Simulation summary

1. YSc2Sb (space group Cmcm, no. 63): r2SCAN+rVV10 average atomic basin volume of yttrium from Bader analysis 18.8 Å^3, average atomic basin volume of scandium from Bader analysis 18.9 Å^3, average atomic basin volume of antimony from Bader analysis 41.8 Å^3
2. Sc3S2 (space group R-3c, no. 167): r²SCAN average atomic basin volume of scandium from Bader analysis 15.1 Å^3, average atomic basin volume of sulfur from Bader analysis 27.1 Å^3
3. Ba(VO)2(AsO4)2 (space group Cc): r2SCAN+U average atomic basin volume of barium from Bader analysis 24.6 Å^3, average atomic basin volume of vanadium from Bader analysis 7.5 Å^3, average atomic basin volume of arsenic from Bader analysis 7.5 Å^3, average atomic basin volume of oxygen from Bader analysis 14.2 Å^3
4. YPd2Zn2 (space group I4/mmm, no. 139): r²SCAN average atomic basin volume of yttrium from Bader analysis 15.7 Å^3, average atomic basin volume of palladium from Bader analysis 22.8 Å^3, average atomic basin volume of zinc from Bader analysis 14.5 Å^3
5. ScWMo2 (space group Imm2, no. 44): r²SCAN average atomic basin volume of scandium from Bader analysis 10.1 Å^3, average atomic basin volume of tungsten from Bader analysis 20.0 Å^3, average atomic basin volume of molybdenum from Bader analysis 18.3 Å^3
6. KNbS2 (space group P63/mmc, no. 194): r²SCAN average atomic basin volume of potassium from Bader analysis 19.0 Å^3, average atomic basin volume of niobium from Bader analysis 14.0 Å^3, average atomic basin volume of sulfur from Bader analysis 23.9 Å^3
7. Ni2PtSn6 (space group P-31m, no. 162): r²SCAN average atomic basin volume of nickel from Bader analysis 16.0 Å^3, average atomic basin volume of platinum from Bader analysis 26.1 Å^3, average atomic basin volume of tin from Bader analysis 23.9 Å^3
8. Ni6GeAs (space group P4/mmm, no. 123): r²SCAN average atomic basin volume of nickel from Bader analysis 10.4 Å^3, average atomic basin volume of germanium from Bader analysis 12.4 Å^3, average atomic basin volume of arsenic from Bader analysis 13.9 Å^3
9. KTmS2 (space group R-3m): r²SCAN average atomic basin volume of potassium from Bader analysis 20.8 Å^3, average atomic basin volume of thulium from Bader analysis 14.5 Å^3, average atomic basin volume of sulfur from Bader analysis 32.4 Å^3
10. HfSnTe3 (space group Pnma, no. 62): r2SCAN+rVV10 average atomic basin volume of hafnium from Bader analysis 15.0 Å^3, average atomic basin volume of tin from Bader analysis 29.5 Å^3, average atomic basin volume of tellurium from Bader analysis 39.8 Å^3
11. LiSrTeBr (space group R-3m, no. 166): r2SCAN+rVV10 average atomic basin volume of lithium from Bader analysis 4.1 Å^3, average atomic basin volume of strontium from Bader analysis 20.1 Å^3, average atomic basin volume of tellurium from Bader analysis 56.8 Å^3, average atomic basin volume of bromine from Bader analysis 42.2 Å^3
12. Hf3Ta3FeGa2 (space group P-62m, no. 189): r²SCAN average atomic basin volume of hafnium from Bader analysis 15.3 Å^3, average atomic basin volume of tantalum from Bader analysis 18.8 Å^3, average atomic basin volume of iron from Bader analysis 16.4 Å^3, average atomic basin volume of gallium from Bader analysis 20.4 Å^3
13. Cs3Cu2Br5 (space group Pnma, no. 62): r2SCAN+rVV10 average atomic basin volume of cesium from Bader analysis 38.3 Å^3, average atomic basin volume of copper from Bader analysis 15.1 Å^3, average atomic basin volume of bromine from Bader analysis 39.6 Å^3
14. Rb2LaPaS4 (space group P2/m, no. 10): r2SCAN+rVV10 average atomic basin volume of rubidium from Bader analysis 27.8 Å^3, average atomic basin volume of lanthanum from Bader analysis 21.8 Å^3, average atomic basin volume of protactinium from Bader analysis 22.1 Å^3, average atomic basin volume of sulfur from Bader analysis 33.1 Å^3
15. AgP2 (silver diphosphide) (space group P21/c, no. 14): r²SCAN average atomic basin volume of silver from Bader analysis 20.1 Å^3, average atomic basin volume of phosphorus from Bader analysis 18.4 Å^3
16. CsGeTaS5 (space group P-1, no. 2): r2SCAN+rVV10 average atomic basin volume of cesium from Bader analysis 36.3 Å^3, average atomic basin volume of germanium from Bader analysis 12.4 Å^3, average atomic basin volume of tantalum from Bader analysis 12.2 Å^3, average atomic basin volume of sulfur from Bader analysis 29.3 Å^3